Computed values

Ba3(AsO4)2 (space group R-3m) | DFT-HSE06 | calculated least direct gap: 6.49 eV | calculated band gap with spin-orbit coupling: 6.27 eV
epsilon-Ag3Sn | anisotropic Eliashberg theory in r2SCAN | superconducting temperature by anisotropic Eliashberg theory in r2SCAN: 0.0 K; vs experiment: superconducting temperature = 1.36 K
SrZr(BO3)2 (space group R-3, no. 148) | DFT-r2SCAN | volume: 12.2 Å³/atom
SmAu2Si2 (space group I4/mmm, no. 139) | DFT-r2SCAN | width of the hyperbolic range of photon energy: 0.00 eV | chroma C*: 1.1 | lightness L*: 76 | redness a*: 0.00 | yellowness b*: -1 | least plasma energy over polarisations: 5.13 eV
Cs3AgSe2 (space group R-3c, no. 167) | DD-r2SCANH with spin-orbit coupling | calculated band gap: 3.74 eV
(30-32)-oriented hexagonal Pd2Ge surface | r2SCAN+rVV10 | surface energy: 1.65 J/m2
HfSiS (space group P4/nmm, no. 129) | r2SCAN, for the best-conducting or the mean polarisation (remark: above a zero of ε1 at 1.19 eV that is too damped to count) | energy of the lowest plasmon for the best-conducting or the mean polarisation: 20.40 eV
celestine (SrSO4) (space group Pnma) | r2SCAN+rVV10 | bulk modulus: 72 GPa; vs experiment: bulk modulus = 81.9 GPa (celestite)
In2TeSe4 (space group C2/m, no. 12) | r2SCAN+rVV10 | shear modulus: 13 GPa | Young's modulus: 33 GPa
Hf2Pt (space group I4/mmm) | DFT-r2SCAN | bulk modulus: 161 GPa
V5Ge2B (space group I4/mcm), (100) surface | DFT-r2SCAN | surface energy: 2.23 J/m2
ZrAl3-type MnPd3 | phonons alone in PBEsol, with the spins held in order, at 300 K | phonon-limited mean free path of electrons at 300 K: 11.5 nm | phonon-limited resistivity at 300 K: 16.81 μΩ cm
LaMnFeGe2 (space group I-4m2) | DFT-r2SCAN | shear modulus: 59 GPa | Young's modulus: 144 GPa
(210)-oriented Mg6NiO8 surface (space group Fm-3m, no. 225), NSP calculation | r2SCAN+U (remark: may be polar) | surface energy: 1.92 J/m2
Ta2BN (space group Cmcm, no. 63) | DFT-r2SCAN | density: 14.73 g/cm³ | energy above competing phases: 101 meV/atom | cohesive energy: 7.74 eV/atom | states at Fermi level: 0.23 per eV per atom
ThRh5P2 (space group Immm, no. 71) | r2SCAN, at 300 K with vibrations | volume at 300 K with vibrations by r2SCAN: 15.70 Å³ per atom